Task: estimate the GGA-PBE result for a neutral missing N atom in Ti$_{3}$CN$_{2}$ (P$\bar{3}$m1) (24-atom cell, from the pure elements).
Answer: formation energy 2.53 eV

Q: What does LDA give for a neutral H interstitial in calcite-type GaBO3 (R-3c) (40-atom cell, from the pure elements) (remark: doubtful: it includes the strain energy of another functional's geometry)?
A: The formation energy is 2.55 eV.

Q: What does WC give for a neutral missing Cu atom (12-fold site) in cuprostibite (Cu$_{2}$Sb) (24-atom cell, Sb-rich) (remark: doubtful: it includes the strain energy of another functional's geometry)?
A: The formation energy is 0.74 eV.

Task: estimate the r²SCAN result for neutral antisite Ge on the C sublattice (next to 2 Ge and 2 Si) in ordered Si$_{0.5}$Ge$_{0.5}$C (P$\bar{4}$m2) (32-atom cell, from the pure elements).
Answer: formation energy 4.14 eV

Q: What does LDA give for a neutral missing Se atom (site 3 of 3) in Sn$_{2}$TiS$_{3}$Se$_{3}$ (P3m1) (36-atom cell, from the pure elements) (remark: doubtful: it includes the strain energy of another functional's geometry)?
A: The formation energy is 1.35 eV.

Q: What does PET-OMat-S (machine-learned potential) give for neutral antisite Al on the In sublattice in ordered Al$_{0.5}$In$_{0.5}$N (R$\bar{3}$m) (28-atom cell, from the pure elements)?
A: The formation energy is -2.64 eV.

Q: What does PET-MAD-S 1.6 (machine-learned potential) give for a neutral Ta vacancy in a sheet of TaMoSe4 (36-atom cell, from the pure elements)?
A: The formation energy is 5.88 eV.

Task: estimate the PET-OMat-S (machine-learned potential) result for a neutral missing Ga atom (site 4 of 6) in Ga$_{2}$NP (P3m1) (36-atom cell, from the pure elements).
Answer: formation energy 2.66 eV

Q: What does PET-OMat-S (machine-learned potential) give for a neutral missing Ga atom (site 4 of 5) in Ga$_{5}$InAs$_{2}$Sb$_{4}$ (P3m1) (36-atom cell, from the pure elements)?
A: The formation energy is 2.05 eV.

Q: What does LDA give for a neutral Ge-on-Sn antisite in SnGeO4 (P21/c) (24-atom cell, from the pure elements) (remark: doubtful: it includes the strain energy of another functional's geometry)?
A: The formation energy is 1.22 eV.

Q: What does SevenNet-0 (machine-learned potential) give for a neutral missing N atom (next to 4 Hf and 2 Ti) in Ti$_{2}$HfN$_{3}$ (I4/mmm) (30-atom cell, from the pure elements)?
A: The formation energy is 3.38 eV.

Task: estimate the GGA-PBEsol result for a neutral Ge-on-W antisite (next to 1 Ge and 9 Si) in W3MoGeSi7 (Pmm2) (24-atom cell, from the pure elements).
Answer: formation energy 4.97 eV